DFT results

## interstitial O near the interface of SiO2 on 4H-SiC(1-100), 1.8 Å into the 4H-SiC from interface 2, bonded to 1 C + 1 Si at charge +2, bonded to 3 Si at charge -2
HSE results
remark: one site in one model; shallow levels aren't counted; includes a wider rearrangement of the stack; the defect moves or rebonds away from this site
stable net charge throughout the forbidden gap of the 4H polytype of SiC: 0.00 e